Q: What does r2SCAN ΔSCF on r2SCAN+rVV10 geometries give for a surface Si atom (bonded to 3 Si, and to N of the adsorbate; 0.4 Å below the adsorbate-free surface's top heavy atom; one of 2 alike) beside intact adsorbed SiH(NMe2)3 on clean (100) surface of silicon with p(2×2) ordering of buckled dimers (coverage 0.85 per nm²) (remark: its lab check passed, but had no case like this; at best metastable, as a reacted form is lower)?
A: The core-level Si 2p3/2 binding energy (from the vacuum level of the adsorbate-free surface, calibrated to one measured line) is 105.11 eV, the core-level Si 2p3/2 binding-energy shift (relative to the substrate's own line) is 0.87 eV, the initial-state part of the Si 2p3/2 shift (relative to the substrate's own line) is 0.79 eV and the final-state (screening) part of the Si 2p3/2 shift (relative to the substrate's own line) is 0.08 eV.

Q: What does ωB97M-V//ωB97X-D3(BJ) give for the gas-phase dissociative electron attachment e⁻ + SiMe3(OMe) → SiMe3 + OCH3⁻ (remark: not checked against measurements)?
A: The thermochemical threshold energy at 0 K is 3.61 eV.

Q: What does hybrid DFT (HSE06) give for O-vacancy-assisted migration of O-site F in tetragonal rutile SnO₂ (path: the lowest for long-range travel, charge +3) (remark: the pair may not be bound; a rival form or path lies close; not checked against measurements)?
A: The lowest principal value of the saddle's elastic dipole less the ground state's orientation average (positive if it expands the crystal) is -4.9 eV, the middle principal value of the saddle's elastic dipole less the ground state's orientation average (positive if it expands the crystal) is 0.1 eV and the highest principal value of the saddle's elastic dipole less the ground state's orientation average (positive if it expands the crystal) is 3.2 eV.

Task: estimate the rev-vdW-DF2 result for the reaction Ru(Me-amd)2* → Ru(Me-amd)* + Me-amd* on Al-terminated RuAl(100) (Me-amd: N,N'-dimethylacetamidinate) (remark: the saddle has no imaginary mode on a rigid slab; the saddle is mainly another motion than the bond's breaking).
Answer: Ru-N distance in the transition state (breaking bond) 3.08 Å, net Bader charge on the adsorbate in the transition state -2.53 e and zero-point correction to the forward barrier -0.05 eV

Q: What does a collision-limit estimate on ωB97M-V//PBE0-D3(BJ) give for the gas-phase reaction Mg(dmp)2 → Mg(dmp) + dmp (dmp: 3-dimethylaminopropyl) (remark: not checked against measurements)?
A: The log10 of an upper bound on the high-pressure rate constant in s⁻¹ (200 °C) is -15.4, the log10 of an upper bound on the high-pressure rate constant in s⁻¹ (300 °C) is -8.9 and the log10 of an upper bound on the high-pressure rate constant in s⁻¹ (400 °C) is -4.4.

Q: What does optB88-vdW//rev-vdW-DF2 give for CO(ads) on (Ni,Si)-terminated NiSi(111) (Si precoverage = 5.2 atoms/nm²) (1.16 nm² cell) (remark: the same calculation in rev-vdW-DF2 missed its lab check on clean surfaces)?
A: The adsorption energy (negative if bound) is -0.91 eV and the change in adsorption energy from the clean surface (positive if weaker) is 0.07 eV.

Q: What does DFT (r2SCAN) give for a Ga atom (bonded to 5 O; 3.75 Å from the defect) at interstitial H (charge -1; as a hydroxyl; nearest metals Ga at 2.5 Å, Ga at 2.5 Å, Ga at 2.7 Å, Ga at 3.0 Å and Ga at 3.1 Å) in amorphous In-Ga oxide (In:Ga = 1:5) (remark: not checked against measurements; a learned potential made the glass; metals trap two of the electrons, and in HSE06 such forms are almost never as stable as charge +1; includes a lasting rearrangement of the glass; without the cell's charged background, about 0.2 eV higher per unit of positive charge; with the core hole its sign may differ)?
A: The initial-state Ga 1s binding-energy shift (relative to its element's mean in the defect-free film) is -0.21 eV and the initial-state Ga 1s binding-energy shift (relative to the same atom without the defect) is -0.34 eV.

Task: estimate the DFT (r2SCAN) result for the Hᵢ-B_Mg associate in B1 MgO (charge +2, Cs symmetry, local vibrational mode: the 7th highest of 7, a bend or wag of H across its bond to O).
Answer: harmonic wavenumber 748 cm-1

Q: What does HSE06 ΔSCF on r2SCAN+rVV10 geometries give for an O atom (bonded to C and Hf; one of 4 alike) of intact adsorbed Hf(OiPr)4 on OH-terminated α-cristobalite SiO₂(101) bearing 4.9 single Si–OH groups per square nanometer (coverage 0.61 per nm²) (remark: its lab check passed, but had no case like this; at best metastable, as a reacted form is lower)?
A: The core-level O 1s binding energy (from the vacuum level of the adsorbate-free surface, calibrated to one measured line) is 536.17 eV and the core-level O 1s binding-energy shift (relative to the substrate's own line) is -1.78 eV.

Task: estimate the r2SCAN ΔSCF result for a Ga atom (with a share of the trapped electrons; neighbours O at 1.86, 1.88 and 1.97 Å; nearest metal Ga at 2.58 Å; 1.53 Å from the defect) at an O vacancy (charge 0; the missing O was bonded to 1 In and 2 Ga; nearest metals Ga at 1.5 Å, Ga at 1.6 Å, In at 2.3 Å, In at 3.5 Å and Ga at 3.6 Å) in amorphous In-Ga-O with In:Ga = 1:1 (remark: not checked against measurements; a learned potential made the glass; includes a lasting rearrangement of the glass).
Answer: core-level Ga 2p binding-energy shift (relative to its element's mean in the defect-free film) -0.24 eV

Q: What does PBE0-D3(BJ) on r2SCAN+rVV10 geometries give for the reaction Si-O + HF → Si-F + H-O of one molecule with one Si-O bond in amorphous organosilicate dielectric (SiCOH) averaging 0.67 methyl groups per silicon atom (simulated as Si₂₇C₁₈O₄₅H₅₄) (at the bond with the lowest transition state found) (remark: barely checked against measurements; the glass is a bond-switching model; probably about 0.2 eV too low, to judge by coupled cluster on molecules)?
A: The activation barrier (from the molecule's lowest state beside the bond) is 1.07 eV.

Task: estimate the ωB97M-V/SMD//B3LYP-D4 result for the fourth intermediate in the aqueous cleavage of the Si-N bond of Si(NH2)2F-NHSiH3 (a cluster model of silicon nitride) by water (2 further explicit waters, in pure water, associative path; at this point: adduct).
Answer: Si-N Wiberg bond order (bond to the leaving group) 0.39, intrinsic atomic orbital charge on the central Si 1.80 e, intrinsic atomic orbital charge on the leaving N -0.93 e and Si-O Wiberg bond order (new bond) 0.91

Q: What does RPBE give for tetragonal MoSi₂ (I4/mmm, no. 139) (C11b structure, in tension along [001], other stresses relaxed)?
A: The true tensile stress (at 1% tensile strain) is 4.34 GPa, the true tensile stress (at 2.5% tensile strain) is 10.2 GPa, the true tensile stress (at 5% tensile strain) is 18.1 GPa and the true tensile stress (at 7.5% tensile strain) is 23.8 GPa.

Task: estimate the PBEsol (partly with r2SCAN force constants) + T-matrix and Boltzmann transport result for Au on Ga's site in β-Ga2O3 (C2/m) (octahedral Ga site, charge +2, no free-carrier scattering, 1e20 defects/cm³, averaged over directions) (remark: the same calculation in r2SCAN missed its lab check on dopants that give free carriers; the defect's scattering is probably a little low).
Answer: lattice thermal conductivity at 300 K (with only the defect's force-constant change) 15.3 W/(m K)

Task: estimate the HSE06 on r2SCAN geometries result for an O atom (bonded to 1 In and 2 Ga; 3.27 Å from the defect) at an O vacancy (charge 0; the missing O was bonded to 1 Ga and 2 Zn; nearest metals Ga at 1.6 Å, Zn at 1.6 Å, Zn at 2.8 Å, Zn at 3.0 Å and Zn at 3.3 Å) in amorphous InGaZnO_x (In/Ga/Zn molar ratio 2/1/1) (remark: such values missed their lab check; a learned potential made the glass).
Answer: quadrupole coupling C_Q of ¹⁷O 5.42 MHz

Q: What does r2SCAN-D4//ωB97X-D3(BJ) give for the gas-phase reaction of PtCl₂(CO)₂ with H₂O giving the oxidative-addition product PtH(OH)Cl₂(CO)₂ (remark: the same calculation in ωB97M-V missed its lab check on transition metals' reaction enthalpies)?
A: The reaction enthalpy at 298 K is 186.9 kJ/mol.